Crystal; Symmetry; System; Functional; Remark; Result
Ga3Al2As5; I-4m2, tetragonal; +3% uniaxial strain along [100]; DFT (r2SCAN); -; "c 27.92 Å; mass density 4.572 g/cc; average distance from each atom to its closest neighbor 2.457 Å; shortest center-to-vertex distance in the Al coordination polyhedron 2.454 Å; d_max from Al to its first coordination shell 2.482 Å; average transverse strain -0.691 %"
TiPdNiAl; P-6m2, hexagonal; -2% biaxial strain in the (10-10) plane; DFT (r2SCAN); -; "c 7.816 Å; mass density 7.043 g/cc; average distance from each atom to its closest neighbor 2.479 Å; shortest center-to-vertex distance in the Ti coordination polyhedron 2.590 Å; d_max from Ti to its first coordination shell 2.973 Å; lattice strain Δd/d_0 of the (10-10) planes 1.845 %"
Rb3NbO4; I-42m, tetragonal; +3% biaxial strain in the (100) plane; hybrid DFT (HSE06); -; "c 11.46 Å; mass density 3.407 g/cc; average distance from each atom to its closest neighbor 2.218 Å; shortest center-to-vertex distance in the Rb coordination polyhedron 2.793 Å; d_max from Rb to its first coordination shell 2.898 Å; lattice strain Δd/d_0 of the (100) planes -3.560 %"
YZnSn2; P4/nmm; +2.4% uniaxial strain along [100]; DFT (r2SCAN); -; "c 9.816 Å; mass density 6.922 g/cc; average distance from each atom to its closest neighbor 2.957 Å; shortest center-to-vertex distance in the Zn coordination polyhedron 2.781 Å; d_max from Zn to its first coordination shell 3.308 Å; average transverse strain -0.684 %"
MgScAlTe4; I-4, tetragonal; +0.5% uniaxial strain along [110]; hybrid DFT (HSE06); -; "c 12.58 Å; mass density 4.131 g/cc; average distance from each atom to its closest neighbor 2.681 Å; shortest center-to-vertex distance in the Sc coordination polyhedron 2.799 Å; d_max from Sc to its first coordination shell 2.801 Å; average transverse strain -0.146 %"
TiMnRh2; P4/mmm, tetragonal; -; DFT (PBEsol); "not the ground state; doubtful"; c 3.334 Å
Ba3Ni2O6; I4/mmm, tetragonal; -2.4% biaxial strain in the (100) plane; DFT (r2SCAN); -; "c 21.06 Å; mass density 6.474 g/cc; average distance from each atom to its closest neighbor 2.130 Å; shortest center-to-vertex distance in the Ba coordination polyhedron 2.642 Å; d_max from Ba to its first coordination shell 2.827 Å; lattice strain Δd/d_0 of the (100) planes 2.486 %"
ZrSeS; P-4m2; -0.5% uniaxial strain along [100]; DFT (r2SCAN); -; "c 10.66 Å; mass density 4.445 g/cc; average distance from each atom to its closest neighbor 2.601 Å; shortest center-to-vertex distance in the Zr coordination polyhedron 2.549 Å; d_max from Zr to its first coordination shell 2.728 Å; average transverse strain 0.109 %"